First-principles data

| crystal | symmetry | case | method | average nearest-neighbor distance [Å] | ⟨d⟩ from the Pt site to its 12 NNs [Å] |
|---|---|---|---|---|---|
| Ni3Pt | Pm-3m, cubic | in the Ni3Fe lattice | DFT (PBEsol) | 2.467 | 2.467 |